First-principles data

DFT-r2SCAN run on La2Ir4GaSi3 (C222) finished: DOS near EF (about ±0.4 eV) = 0.521 states/eV per atom
DFT (LDA) run on orthorhombic Ta₂Ge (Pnma) finished: DOS near EF (about ±0.4 eV) = 0.395 states/eV per atom